First-principles data

According to r²SCAN, Si substituting for Ti at the coincidence interface of C54 TiSi2(001) with Ru(0001) (one antisite atom per 0.79 nm², matched at 1:3 surface cells, rotated by 29.9°, Ru strained by 2% and 1.4%, with a the shortest axis and c the longest) (remark: this method missed its lab check; an idealized interface, with no sites tried inside the Ru; the conductor would break within itself first) has a Rice-Wang change in the work of separation per antisite atom, antisite on the Ru fracture surface (negative if embrittling) of -1.71 eV and a change in the work of separation per area (antisite atom on the Ru fracture surface) of -0.35 J/m².